Calculated properties

Formula & Space group & Functional & Bulk modulus B$_0$ [GPa] \\
\hline
VLa$_3$O$_7$ & Cm, no. 8 & DFT-r2SCAN & 117 \\
AlV$_2$Ti$_2$C$_3$ & P6$_3$/mmc, no. 194 & DFT-r2SCAN & 209 \\